First-principles data

CCSD(T)//PBE0-D3(BJ) run on gas-phase reaction GaH2(OEt) → GaH3 + MeCHO (remark: not checked against measurements; the saddle lies below the separated products) finished: enthalpy of activation, ΔH‡, at T = 298 K for one step = 127.6 kJ/mol
PW6B95-D3(BJ)//ωB97X-D3(BJ) run on gas-phase reaction Ru(EtCp)(dmpd) + Si(OH)(NH2)3 → Ru(OSi(NH2)3)(dmpd) + EtCpH, second reactant: a molecular model of a silanol on nitride; surface modeled: silicon nitride; EtCpH: 1-ethylcyclopentadiene, dmpd: 2,4-dimethylpentadienyl (remark: not checked against measurements; the saddle lies below the separated products; another of the model's groups binds in the highest saddle, which may lie too low; part of the path wasn't followed, so the barrier may be higher) finished: enthalpy of activation at 298 K (singlet pathway, from separated reactants) = 126.5 kJ/mol
PW6B95-D3(BJ)//ωB97X-D3(BJ) run on insertion reaction Si(CH3)4 + SiH2 → CH3SiH2Si(CH3)2CH3 in the gas phase (remark: the same calculation in ωB97M-V missed its lab check on activation energies) finished: enthalpy of activation at 298 K (singlet pathway, from separated reactants) = 25.8 kJ/mol
ωB97M-V//PBE0-D3(BJ) run on gas-phase reaction MoO2HI → MoO2 + HI (remark: not checked against measurements; the saddle lies below the separated products; spin-contaminated; the products need a change of spin) finished: enthalpy of activation, ΔH‡, at T = 298 K for one step = 242.6 kJ/mol, ΔG^‡ for one step at 298 K, 1 bar = 237 kJ/mol, ΔG^‡ for one step at 500 K, 1 bar = 235 kJ/mol, ΔG^‡ for one step at 700 K, 1 bar = 233 kJ/mol
r2SCAN-D4//PBE0-D3(BJ) run on gas-phase reaction Be(NEt2)2 → BeH(NEt2) + EtN=CHMe (remark: not checked against measurements; the saddle lies below the separated products) finished: enthalpy of activation, ΔH‡, at T = 298 K for one step = 147.8 kJ/mol
PBE0-D3(BJ)//ωB97M-V run on the gas-phase reaction Zr(vinyl)4 → ZrH(vinyl)3 + C2H2 (remark: not checked against measurements; the saddle lies below the separated products) finished: enthalpy of activation, ΔH‡, at T = 298 K for one step = 164.0 kJ/mol
optB88-vdW//PBE0-D3(BJ) run on gas-phase reaction Al(CH3CH(CH2)CH3)2(CH3O) → Al(CH3CH(CH2)CH3)(CH3O)(CH3) + CH3CHCH2 (remark: the same calculation in ωB97M-V missed its lab check on main-group barriers) finished: ΔH‡ at 298 K for one step = 138.0 kJ/mol
CCSD(T)//ωB97X-D3(BJ) run on abstraction reaction MoOF4 + CH3 → MoOF3 + CH3F in the gas phase (remark: the same calculation in ωB97M-V missed its lab check on activation energies; its basis overbinds saddles with such heavy atoms, so the barrier is probably too low) finished: enthalpic barrier at 298 K from infinitely separated reactants along the doublet reaction path = 68.0 kJ/mol
ωB97M(2)//PBE0-D3(BJ) run on gas-phase reaction AlCl2(NHiPr) → AlHCl2 + HN=CMe2 (remark: not checked against measurements; the saddle lies below the separated products) finished: enthalpy of activation, ΔH‡, at T = 298 K for one step = 132.8 kJ/mol
ωB97M(2)//PBE0-D3(BJ) run on the gas-phase reaction SiPh(OMe)3 + HF → SiF(OMe)3 + C6H6 (remark: not checked against measurements; the barrier from the reactants' complex may be much higher) finished: Δ‡H (one step, 298 K, from separated reactants) = 122.8 kJ/mol
ωB97M-V//PBE0-D3(BJ) run on the gas-phase reaction Ti(NMe2)3(OEt) → Ti(NMe2)3(OH) + C2H4 (remark: not checked against measurements) finished: enthalpy of activation, ΔH‡, at T = 298 K for one step = 271.8 kJ/mol, ΔG^‡ for one step at 298 K, 1 bar = 272 kJ/mol, ΔG^‡ for one step at 500 K, 1 bar = 272 kJ/mol, ΔG^‡ for one step at 700 K, 1 bar = 271 kJ/mol
ωB97M-V//ωB97X-D3(BJ) run on the gas-phase silylation MoO2Cl2 + SiHCl3 → MoO2(SiCl3)Cl + HCl (remark: not checked against measurements) finished: enthalpy of activation at 298 K (singlet pathway, from separated reactants) = 179.7 kJ/mol
PBE0-D3(BJ)//ωB97X-D3(BJ) run on the gas-phase reaction HfCpCl3 + Si(NH2)4 → Hf(NHSi(NH2)3)CpCl2 + HCl, second reactant: a molecular model of an amino group; surface modeled: silicon nitride (remark: not checked against measurements; the saddle lies below the separated products; another of the model's groups binds in the highest saddle, which may lie too low) finished: enthalpy of activation at 298 K (singlet pathway, from separated reactants) = -11.2 kJ/mol
PBE0-D3(BJ) run on gas-phase reaction Si5H12 + HF → Si(SiH3)3F + SiH4 (remark: not checked against measurements; the barrier from the reactants' complex may be much higher) finished: Δ‡H (one step, 298 K, from separated reactants) = 157.9 kJ/mol, single-step activation entropy from isolated reactants at T = 298 K, p = 1 bar = -128 J/(mol K)
CCSD(T)//ωB97X-D3(BJ) run on the gas-phase ligand exchange PtCl2(CO)2 + SiH2Cl2 → PtHCl(CO)2 + SiHCl3 (remark: not checked against measurements; its basis overbinds saddles with such heavy atoms, so the barrier is probably too low) finished: enthalpy of activation at 298 K (singlet pathway, from separated reactants) = 104.9 kJ/mol
CCSD(T)//PBE0-D3(BJ) run on gas-phase reaction AlH2(EtCp) → AlH + EtCpH, EtCpH: 1-ethylcyclopentadiene (remark: the same calculation in ωB97M-V missed its lab check on main-group barriers; a bond opens before this saddle, over an unknown barrier) finished: ΔH‡ at 298 K for one step = 199.7 kJ/mol
PBE0-D3(BJ)//ωB97X-D3(BJ) run on gas-phase reaction CH3CH2SH + cyclo[OSiH2OSiH2] → CH3CH2SSiH2OSiH2OH, second reactant: a molecular model of a siloxane ring of two Si; surface modeled: silica (remark: not checked against measurements) finished: enthalpy of activation at 298 K (singlet pathway, from separated reactants) = 62.3 kJ/mol
ωB97M-V//ωB97X-D3(BJ) run on the gas-phase ligand exchange GaF3 + SiH2Cl2 → GaHF2 + SiHCl2F (remark: not checked against measurements) finished: enthalpy of activation at 298 K (singlet pathway, from separated reactants) = 3.5 kJ/mol
PBE0-D3(BJ) run on gas-phase reaction RhCp(C2H4)2 + H2 → RhH(C2H4)2 + CpH (remark: not checked against measurements; the saddle lies below the separated products; oxidative addition wasn't searched) finished: Δ‡H (one step, 298 K, from separated reactants) = 152.3 kJ/mol, single-step activation entropy from isolated reactants at T = 298 K, p = 1 bar = -120 J/(mol K)
ωB97M-V//PBE0-D3(BJ) run on gas-phase reaction GaCl2(NHiPr) → GaCl2(NH2) + propene (remark: not checked against measurements; the program warned about an electronic state) finished: enthalpy of activation, ΔH‡, at T = 298 K for one step = 328.8 kJ/mol, ΔG^‡ for one step at 298 K, 1 bar = 327 kJ/mol, ΔG^‡ for one step at 500 K, 1 bar = 326 kJ/mol, ΔG^‡ for one step at 700 K, 1 bar = 325 kJ/mol
PBE0-D3(BJ)//ωB97X-D3(BJ) run on gas-phase silylation TiCpCl3 + SiH4 → Ti(SiH3)CpCl2 + HCl (remark: not checked against measurements) finished: enthalpy of activation at 298 K (singlet pathway, from separated reactants) = 167.9 kJ/mol
PBE0-D3(BJ)//ωB97X-D3(BJ) run on ReCl4 + HCl abstraction channel of the gas-phase H + ReCl5 reaction (remark: the same calculation in ωB97M-V missed its lab check on activation energies; strong spin-orbit coupling is left out) finished: ΔH_act at 298 K (quartet PES, separated reactants as zero) = 19.7 kJ/mol
r2SCAN-D4//PBE0-D3(BJ) run on gas-phase reaction Si(NHtBu)(NMe2)3 → Si(NH2)(NMe2)3 + Me2C=CH2 (remark: not checked against measurements) finished: enthalpy of activation, ΔH‡, at T = 298 K for one step = 280.9 kJ/mol
ωB97M-V//PBE0-D3(BJ) run on the gas-phase reaction Co(MeCp)(CO)2 + H2 → CoH(CO)2 + MeCpH (remark: not checked against measurements; the products need a change of spin; oxidative addition wasn't searched) finished: Δ‡H (one step, 298 K, from separated reactants) = 206.6 kJ/mol, activation Gibbs energy ΔG‡ at 298 K and 1 bar for a single step, with separated reactants as the zero of energy = 242 kJ/mol, activation Gibbs energy ΔG‡ at 500 K and 1 bar for a single step, with separated reactants as the zero of energy = 266 kJ/mol, activation Gibbs energy ΔG‡ at 700 K and 1 bar for a single step, with separated reactants as the zero of energy = 291 kJ/mol